Computed values

AM05 gives TiPtAu2 (space group Cmcm) a density of states within about 0.2 eV of the Fermi energy of 0.771 states/eV per atom.
r2SCAN+rVV10 gives ZrPt2S2Te4 (space group P3m1) (+2.25% biaxial strain in the (0001) plane, other dimensions held) a density of states within about 0.2 eV of the Fermi energy of 0.430 states/eV per atom, a strain energy per atom of 12.10 meV per atom and an avg. in-plane stress (+ = tension) of 3.408 GPa.
HSE06 hybrid DFT predicts that BaSb2SnZn (space group Cmc2_1, no. 36) (P = 1 GPa) has a density of states within about 0.2 eV of the Fermi energy of 0.086 states/eV per atom.
HSE06 hybrid DFT predicts that AgCu5 (space group R32, no. 155) (in the unit cell of RhCu5) has a density of states within about 0.2 eV of the Fermi energy of 0.238 states/eV per atom.
HSE06 hybrid DFT predicts that AuPt2Zn (space group I-4m2, no. 119) has a density of states within about 0.2 eV of the Fermi energy of 0.373 states/eV per atom and a Fermi-surface average of vF of 6.793 10⁵ m/s.
DFT (PBEsol) predicts that Ni3Si (space group Pm-3m, no. 221) has a density of states within about 0.2 eV of the Fermi energy of 0.553 states/eV per atom, a Fermi-surface average of vF of 1.504 10⁵ m/s, a polarization-averaged intraband plasma energy of 1.845 eV and a product of resistivity and electron mean free path, averaged over directions of 24.23 10⁻¹⁶ Ω m².
vdW-DF3-opt1 gives LiNiP (space group P4/nmm, no. 129) a density of states within about 0.2 eV of the Fermi energy of 0.685 states/eV per atom.
HSE12s gives LaAu2ZnGa (space group I-4m2) a density of states within about 0.2 eV of the Fermi energy of 0.558 states/eV per atom.
HSE06 hybrid DFT gives TiCuPtAl (space group F-43m) a density of states within about 0.2 eV of the Fermi energy of 0.172 states/eV per atom, a Fermi-surface average of vF of 2.688 10⁵ m/s, a GH of 55.19 GPa, a Young's modulus (Voigt–Reuss–Hill average) of 150.1 GPa and a Hill-averaged Poisson ratio of 0.359.
r2SCAN meta-GGA gives CNTa2 (space group P3m1, no. 156) a density of states within about 0.2 eV of the Fermi energy of 0.535 states/eV per atom and a Fermi-surface average of vF of 3.646 10⁵ m/s.
HSE06 hybrid DFT gives NiAgZn5 (space group P4/mmm) a density of states within about 0.2 eV of the Fermi energy of 0.287 states/eV per atom.
DFT (PBEsol) predicts that Al2Cr3Ti (space group P4/mmm, no. 123) has a density of states within about 0.2 eV of the Fermi energy of 0.998 states/eV per atom, a spin polarisation in the vicinity of the Fermi level of -10.94 % and a maximum local spin moment of 2.458 μB.
rev-vdW-DF2 gives AuSn2 (space group Pnnm, no. 58) (biaxial ε∥ = +3%, (010) plane) a density of states within about 0.2 eV of the Fermi energy of 0.469 states/eV per atom, a strain energy per atom of 5.805 meV per atom and an avg. in-plane stress (+ = tension) of 0.308 GPa.
DFT (PBEsol) gives Cu4Ga2Y (space group I4/mmm, no. 139) (in the unit cell of YCu4Al2) a density of states within about 0.2 eV of the Fermi energy of 0.342 states/eV per atom.
rev-vdW-DF2 predicts that InPd4Sr (space group F-43m, no. 216) has a density of states within about 0.2 eV of the Fermi energy of 0.439 states/eV per atom.
HSE06 hybrid DFT gives Au3W (space group Pmmm, no. 47) a density of states within about 0.2 eV of the Fermi energy of 0.450 states/eV per atom and a Fermi-surface average of vF of 5.352 10⁵ m/s.
DFT-LDA gives HfCo2Cu (space group P4/mmm) (on the lattice of HfRh2Cu) a density of states within about 0.2 eV of the Fermi energy of 1.064 states/eV per atom, a Fermi-surface average of vF of 1.717 10⁵ m/s, a spin polarisation in the vicinity of the Fermi level of -76.84 % and a maximum local spin moment of 0.441 μB.
HSE06 hybrid DFT predicts that Mo2Nb4W3 (space group P-3m1, no. 164) has a density of states within about 0.2 eV of the Fermi energy of 0.458 states/eV per atom.
GAM gives HfMgPt4Zn2 (space group P4/mmm, no. 123) a density of states within about 0.2 eV of the Fermi energy of 0.411 states/eV per atom.
rev-vdW-DF2 gives Ba2N2Te (space group C2/m, no. 12) a density of states within about 0.2 eV of the Fermi energy of 0.481 states/eV per atom.
MGGAC gives BCu4Mg2Sc2 (space group I4/mmm, no. 139) a density of states within about 0.2 eV of the Fermi energy of 0.494 states/eV per atom.
r2SCAN+rVV10 predicts that GaRhV (space group I4mm, no. 107) has a density of states within about 0.2 eV of the Fermi energy of 0.741 states/eV per atom, a Fermi-surface average of vF of 2.978 10⁵ m/s, a polarization-averaged intraband plasma energy of 4.000 eV, a bare in-plane plasma frequency ωp,ab of 3.463 eV, an ωp ∥ c of 4.902 eV and a product of resistivity and electron mean free path, averaged over directions of 10.95 10⁻¹⁶ Ω m².
MS-B86bl gives AgAu2Zn (space group P4/mmm, no. 123) (P = 3 GPa) (remark: doubtful: the cells may differ in a second way, such as a distortion that only some of them made, so their differences needn't come from the stated change) a density of states within about 0.2 eV of the Fermi energy of 0.271 states/eV per atom and a Fermi-surface average of vF of 10.40 10⁵ m/s.
rev-vdW-DF2 predicts that BaCaN2Sb2 (space group P-4m2, no. 115) (remark: doubtful) has a density of states within about 0.2 eV of the Fermi energy of 0.424 states/eV per atom.